First-principles data

Within LDA on PBEsol geometries, antisite disorder in CoAl [Pm-3m] (long-range order parameter 0.51, where 1 is ordered and 0 random, begun with parallel moments) (remark: a cell changed shape, which a film might not allow) is found to have an average local moment magnitude of 0.23 Bohr magnetons and a maximum absolute atomic magnetic moment of 1.50 Bohr magnetons.
Boron atoms inserted at random interstitial positions in cobalt metal [P63/mmc] (3.1 defects per 100 lattice sites, initialized ferromagnetically) was studied in PBEsol, where its average local moment magnitude equals 1.49 Bohr magnetons and its maximum absolute atomic magnetic moment equals 1.64 Bohr magnetons.
Within LDA on PBEsol geometries, random substitution of ruthenium by cobalt in elemental ruthenium [P63/mmc] (3.1 defects per 100 lattice sites, initialized ferromagnetically) is found to have an average local moment magnitude of 0.00 Bohr magnetons and a maximum absolute atomic magnetic moment of 0.06 Bohr magnetons.
Ni36Al24N40 with an amorphous structure (melt-and-quench model, FM starting guess for the moments) was studied in PBEsol (remark: some light atoms bonded to each other; its elements have begun to separate, so it may depend on the cell's size; not fully relaxed; a learned potential made the glass), where its mean magnitude of the local magnetic moments equals 0.01 Bohr magnetons and its largest local magnetic moment magnitude equals 0.44 Bohr magnetons.